Calculated properties

hafnium titanium silicide (HfTi3Si4) (Pmmm) / TPSS (remark: doubtful: it includes the strain energy of another functional's geometry) / E_form -0.56 eV/atom
Sn6SSe3Te2 (Pm) / DFT-PBE (remark: doubtful: it includes the strain energy of another functional's geometry) / E_form -0.35 eV/atom
potassium lithium copper telluride (KLiCu2Te2) (P-3m1) / WC / E_form -0.53 eV/atom
IrNiSi2 (Pmm2) / DFT-PBEsol (remark: doubtful: it includes the strain energy of another functional's geometry) / E_form -0.55 eV/atom
TiSi3C3Sn (P3m1) / DFT (LDA) (remark: doubtful: it includes the strain energy of another functional's geometry) / E_form 0.04 eV/atom
yttrium scandium indium nitride (Y2Sc2InN5) (Cm) / PET-OMat-S (machine-learned potential) / E_form -1.40 eV/atom
Sr2Pb2As3Cl3 (Cm) / MACE-MPA-0 (machine-learned potential) / E_form -1.13 eV/atom
spinel MgGa2O4 (Fd-3m) / SevenNet-l3i5 (machine-learned potential) / E_form -2.13 eV/atom
Al5P2As3 (Cm) / DFT (LDA) / E_form -0.53 eV/atom
Mo-Co-Al compound MoCo2Al (P4/mmm) / BLYP (remark: doubtful: it includes the strain energy of another functional's geometry) / E_form -0.25 eV/atom
ZrMoS3Te (P3m1) / DFT (LDA) / E_form -1.00 eV/atom
Zr5CN4 (R-3m) / DFT-PBE (remark: doubtful: it includes the strain energy of another functional's geometry) / E_form -1.67 eV/atom
In3GaTe4 (P3m1) / DFT (LDA) (remark: doubtful: it includes the strain energy of another functional's geometry) / E_form -0.30 eV/atom
Pt-In-Bi compound Pt2InBi (Pmn21) / DFT-r2SCAN (remark: doubtful: it includes the strain energy of another functional's geometry) / E_form -0.34 eV/atom
AuCu3-type YIn3 (Pm-3m) / SCAN (remark: doubtful: it includes the strain energy of another functional's geometry) / E_form -0.62 eV/atom
Ir-Tl-Sn compound Ir2TlSn2 (P-3m1) / DFT-PBEsol / E_form 0.00 eV/atom